First-principles data

[optB86b-vdW] TaWZr2S8 (tantalum tungsten zirconium sulfide) (P3m1): density of electronic states g(E) within roughly 0.4 eV on either side of the Fermi level = 0.360 states/eV per atom
[LDA] ordered Hf0.6Ti0.4Se1.8Te0.2 (P3m1) (remark: doubtful: the average over energy may be far from the value at the Fermi level itself, and can even change the other way): density of electronic states g(E) within roughly 0.4 eV on either side of the Fermi level = 0.278 states/eV per atom
[r2SCAN] NiWSe4 (nickel tungsten selenide) (P2/c), +1.5% [100] uniaxial strain, lateral dimensions fixed: density of electronic states g(E) within roughly 0.4 eV on either side of the Fermi level = 0.631 states/eV per atom, strain energy per atom = 1.849 meV per atom, σ (uniaxial, tension positive) = 2.029 GPa
[HSE06] CaCu2O3 (calcium copper oxide) (Pmmn), +3% [100] uniaxial strain, lateral dimensions fixed: density of electronic states g(E) within roughly 0.4 eV on either side of the Fermi level = 0.208 states/eV per atom, strain energy per atom = 7.174 meV per atom, σ (uniaxial, tension positive) = 5.918 GPa
[PBEsol] BaAgNiAl5 intermetallic (C2/m), +1.5% [010] uniaxial strain: density of electronic states g(E) within roughly 0.4 eV on either side of the Fermi level = 0.324 states/eV per atom, strain energy per atom = 1.411 meV per atom, σ (uniaxial, tension positive) = 1.611 GPa
[r2SCAN] Nb4WCr3N4 (niobium tungsten chromium nitride) (Amm2): density of electronic states g(E) within roughly 0.4 eV on either side of the Fermi level = 0.349 states/eV per atom
[LDA] VZrPt2S8 (vanadium zirconium platinum sulfide) (P3m1): density of electronic states g(E) within roughly 0.4 eV on either side of the Fermi level = 0.308 states/eV per atom, near-EF spin polarization = 56.84 %, max. atomic spin moment ms = 1.237 Bohr magnetons
[vdW-DF3-opt1] C4N5S3 (P-1): density of electronic states g(E) within roughly 0.4 eV on either side of the Fermi level = 0.185 states/eV per atom
[BEEF-vdW] WReS2Te2 (P-3m1): density of electronic states g(E) within roughly 0.4 eV on either side of the Fermi level = 0.390 states/eV per atom
[HSE06+D3(BJ)] Zr2Pt2Se7Te (P3m1), +3.6% shear strain between [1-100] and [11-20]: density of electronic states g(E) within roughly 0.4 eV on either side of the Fermi level = 0.102 states/eV per atom
[WC] Hf3Ta2WN6 (hafnium tantalum tungsten nitride) (P3m1), +1.5% [11-20] uniaxial strain: density of electronic states g(E) within roughly 0.4 eV on either side of the Fermi level = 0.333 states/eV per atom
[r2SCAN] Ca7Bi3O2 (calcium bismuth oxide) (I4/mmm): density of electronic states g(E) within roughly 0.4 eV on either side of the Fermi level = 0.387 states/eV per atom